Calculations on Pt2Ga3 intermetallic in #164 with PBEsol yield an a of 4.251 Å and a unit-cell edge length c of 5.223 Å. In the lab, Pt2Ga3 (P-3m1) shows a = 4.23, c = 5.18 Å (Ni2Al3 type, X-ray diffraction).

Calculations on an As dopant on a C site (site 3 of 5) in C5Si4Ta in #160 (on 1 of 20 sublattice sites) with PBEsol yield an a of 3.164 Å, a unit-cell edge length c of 39.61 Å, a ⟨d⟩ from the doped site to its 4 NNs of 2.224 Å and a relative change in volume per atom of 3.378 %.

Calculations on an Ir substitutional in Co in #225 (on 1 of 27 sublattice sites) with PBEsol yield an a of 3.484 Å, a ⟨d⟩ from the doped site to its 12 NNs of 2.499 Å and a relative change in volume per atom of 1.868 %.

Calculations on a Si dopant on an Al site (site 2 of 4) in IrAl intermetallic in #156 (-3% biaxial strain in the (0001) plane, 1/16 doping) with PBE yield an a of 2.777 Å, a unit-cell edge length c of 16.77 Å, a ⟨d⟩ from the doped site to its 12 NNs of 2.644 Å and a relative change in volume per atom of -0.202 %.

Calculations on a Sb dopant on a Ge site in α-cristobalite GeO2 in #92 (on 1 of 8 sublattice sites) with PBEsol yield an a of 4.973 Å, a unit-cell edge length c of 7.551 Å, a ⟨d⟩ from the doped site to its 4 NNs of 1.993 Å and a relative change in volume per atom of 5.355 %.

With PBE, we obtain for a Bi dopant on a Pb site in rock-salt PbTe (on 1 of 16 sublattice sites) an a of 6.558 Å, a ⟨d⟩ from the doped site to its 6 NNs of 3.236 Å and a relative change in volume per atom of -0.179 %.

Calculations on Ga6P2AsSb3 in Pm with PBEsol yield an a of 7.120 Å, a unit cell dimension b of 4.114 Å and a unit-cell edge length c of 10.07 Å.

Calculations on an In dopant on a Mo site in 3R-MoS2 (on 1 of 12 sublattice sites) with r²SCAN+D3(BJ) yield an a of 3.218 Å, a unit-cell edge length c of 18.25 Å, a ⟨d⟩ from the doped site to its 6 NNs of 2.578 Å and a relative change in volume per atom of 2.160 %.

Calculations on ordered Cs0.5Rb0.5I in #166 with PBE yield an a of 5.417 Å, a unit-cell edge length c of 26.61 Å, a calculated density of 3.479 g/cm³, an average distance from each atom to its closest neighbor of 3.802 Å and a minimum interatomic distance of 3.769 Å.

With PBEsol, we obtain for an As dopant on a S site (4-fold site) in AgTaS3 (silver tantalum sulfide) in #63 (on 1 of 18 sublattice sites) an a of 3.311 Å, a unit cell dimension b of 14.14 Å, a unit-cell edge length c of 7.690 Å, a ⟨d⟩ from the doped site to its 4 NNs of 2.534 Å and a relative change in volume per atom of 0.540 %.

Calculations on a N dopant on an O site (4-fold site) in Ba2ZrPbO6 (barium zirconium lead oxide) in #87 (16.7% N doping) with r²SCAN yield an a of 6.040 Å, a unit-cell edge length c of 8.562 Å, a ⟨d⟩ from the doped site to its 2 NNs of 2.178 Å and a relative change in volume per atom of 2.357 %.

With PBE+D3(BJ), we obtain for a N dopant on a Se site in HfSe2 (hafnium selenide) in #164 (biaxial ε_∥ = -0.5% on (0001), 5.56% N) an a of 3.697 Å, a unit-cell edge length c of 6.027 Å, a ⟨d⟩ from the doped site to its 3 NNs of 2.042 Å and a relative change in volume per atom of -1.082 %.

Calculations on SeTe in #5 with PBEsol yield an a of 13.28 Å, a unit cell dimension b of 4.159 Å, a unit-cell edge length c of 7.236 Å, a calculated density of 6.139 g/cm³, an average distance from each atom to its closest neighbor of 2.669 Å and an angle between the a and c axes of the conventional cell of 123.0 deg.

With PBEsol, we obtain for a C dopant on a N site (next to 2 Al and 4 Sc) in ordered Sc0.75Al0.25N in #65 (6.25% C doping) an a of 6.180 Å, a unit cell dimension b of 8.844 Å, a unit-cell edge length c of 3.107 Å, a ⟨d⟩ from the doped site to its 6 NNs of 2.207 Å and a relative change in volume per atom of 0.761 %.

Calculations on a sheet of ZrTiSe2Te2 with PBE yield an a of 3.766 Å, a unit cell dimension b of 6.553 Å and a thickness between the outermost atoms of 3.374 Å.

With r²SCAN, we obtain for V2MoRu intermetallic in #225 an a of 6.046 Å, a calculated density of 8.985 g/cm³, an average distance from each atom to its closest neighbor of 2.618 Å and a minimum interatomic distance of 2.618 Å.

Calculations on AlGaO3 (aluminum gallium oxide) in #2 with PBEsol yield an a of 3.000 Å, a unit cell dimension b of 5.718 Å and a unit-cell edge length c of 6.237 Å.

With PBE, we obtain for a P dopant on a B site (site 3 of 4) in Fe3CoB4 (iron cobalt boride) in #6 (12.5% P doping) an a of 3.994 Å, a unit cell dimension b of 3.054 Å, a unit-cell edge length c of 5.420 Å, a ⟨d⟩ from the doped site to its 2 NNs of 1.987 Å and a relative change in volume per atom of 4.417 %.

With PBE, we obtain for a B dopant on a C site in TiNbC2 (titanium niobium carbide) in #166 (on 1 of 14 sublattice sites) an a of 3.132 Å, a unit-cell edge length c of 15.28 Å, a ⟨d⟩ from the doped site to its 6 NNs of 2.243 Å and a relative change in volume per atom of 0.664 %.

Calculations on an O dopant on a N site (site 3 of 3) in CN3Zr6 in #146 (on 1 of 12 sublattice sites) with PBE yield an a of 5.681 Å, a unit-cell edge length c of 15.83 Å, a ⟨d⟩ from the doped site to its 6 NNs of 2.330 Å and a relative change in volume per atom of -0.012 %.

Calculations on ordered Ga0.375Al0.625P in #156 with PBEsol yield an a of 7.705 Å and a unit-cell edge length c of 6.332 Å.

Calculations on MnFeTe2 (manganese iron telluride) in #164 with PBE yield an a of 4.144 Å, a unit-cell edge length c of 5.345 Å, a calculated density of 7.645 g/cm³, an average distance from each atom to its closest neighbor of 2.673 Å and a minimum interatomic distance of 2.672 Å.

Calculations on ordered Si0.5Ge0.5 in #156 with PBEsol yield an a of 3.933 Å and a unit-cell edge length c of 19.21 Å.

Calculations on a N dopant on an O site (6-fold site) in BaTiO3 (barium titanium oxide) in #35 (+2.4% biaxial strain in the (110) plane, 1/18 doping) with PBE yield an a of 5.581 Å, a unit cell dimension b of 5.771 Å, a unit-cell edge length c of 4.304 Å, a ⟨d⟩ from the doped site to its 2 NNs of 2.043 Å and a relative change in volume per atom of 0.120 %.

Calculations on LaCu2Ge2 (lanthanum copper germanide) in #139 with PBE yield an a of 4.240 Å and a unit-cell edge length c of 10.22 Å. In the lab, it shows a = 4.265, c = 10.17 Å (CeAl2Ga2 type).

Calculations on B20 NiSi in #198 with PBEsol yield an a of 4.469 Å, a calculated density of 6.456 g/cm³, an average distance from each atom to its closest neighbor of 2.343 Å and a minimum interatomic distance of 2.343 Å. As measured, NiSi (B31 (MnP type), Pnma) has a density of 5.86 g/cm³.

With PBE, we obtain for a Br dopant on a S site (site 3 of 3) in 6H-SZn (16.7% Br doping) an a of 3.864 Å, a unit-cell edge length c of 20.13 Å, a ⟨d⟩ from the doped site to its 4 NNs of 2.783 Å and a relative change in volume per atom of 7.442 %.

With r²SCAN, we obtain for Ge3Si3N8 in P31c an a of 7.957 Å and a unit-cell edge length c of 5.785 Å.

Calculations on ordered Al0.5Ga0.5P in #156 with PBE yield an a of 3.884 Å and a unit-cell edge length c of 12.77 Å.

Calculations on PtS2Se2Zr in #6 with PBE+D3(BJ) yield an a of 5.767 Å, a unit cell dimension b of 3.665 Å, a unit-cell edge length c of 5.940 Å, a calculated density of 6.725 g/cm³, an average distance from each atom to its closest neighbor of 2.487 Å and an angle between the a and c axes of the conventional cell of 90.90 deg.

With PBEsol, we obtain for GeN8Si3Sn2 in #6 an a of 7.933 Å, a unit cell dimension b of 3.103 Å and a unit-cell edge length c of 7.978 Å.

Calculations on Ga2SeS in P-6m2 with PBE+D3(BJ) yield an a of 3.696 Å and a unit-cell edge length c of 15.67 Å.